Within GGA-PBEsol, a 2D form of Hf2Zr2Se4Te3S (-2% uniaxial strain along a shortest lattice vector) (remark: doubtful) is found to have a work function Φ of 5.00 eV.

Sc2InGaO6 (scandium indium gallium oxide) (R3) was studied in GW (G₀W₀@PBE), where its calculated Eg equals 4.83 eV.